Calculated properties

OFR2 predicts that La substituting for Ba (6-fold site) in Ba4HfO6 in R-3c (1 in 16) (remark: doubtful) has a net spin magnetisation per cell of 0.924 μ_B. r2SCAN+rVV10 predicts that a scandium-for-zirconium substitution (Sc(Zr)) in Ag1 F11 Fe1 Zr2 in C2/m (sublattice concentration 1/4) has a net spin magnetisation per cell of 9 μ_B and a maximum spin magnetic moment on a single atom of 3.950 μ_B. HSE06 predicts that a neutral vacancy on the aluminum sublattice (V(Al)) (next to 4 Sb) in Al3 In1 P2 Sb2 in P3m1 (periodic cell with 32 atoms) (remark: doubtful) has a net spin magnetisation per cell of 0.500 μ_B and a maximum spin magnetic moment on a single atom of 0.062 μ_B. r2SCAN gives a lutetium-for-tungsten substitution (Lu(W)) (site 2 of 2) in monoclinic WO₃ in P2₁/c (sublattice concentration 1/8) a net spin magnetisation per cell of 3 μ_B and a maximum spin magnetic moment on a single atom of 0.692 μ_B. r2SCAN predicts that a neutral H vacancy in Cs3CoH6 in Fm-3m (30-atom cell) has a net spin magnetisation per cell of 1 μ_B and a maximum spin magnetic moment on a single atom of 0.823 μ_B. PBEsol predicts that a zirconium-for-neptunium substitution (Zr(Np)) in Al3 Np1 in Pm3̄m (sublattice concentration 1/8) has a net spin magnetisation per cell of 4.987 μ_B and a maximum spin magnetic moment on a single atom of 3.513 μ_B. r2SCAN+D4 gives a neutral vacancy on the chlorine sublattice (V(Cl)) (next to 3 Cd) in a sheet of Cd2 Cl6 Mg1 (periodic cell with 27 atoms) a net spin magnetisation per cell of 1 μ_B and a maximum spin magnetic moment on a single atom of 0.124 μ_B. r2SCAN+D4 predicts that a strontium-for-rubidium substitution (Sr(Rb)) (7-fold site) in As1 Li1 O4 Rb2 in P2₁ (sublattice concentration 1/8) has a net spin magnetisation per cell of 1 μ_B and a maximum spin magnetic moment on a single atom of 0.241 μ_B.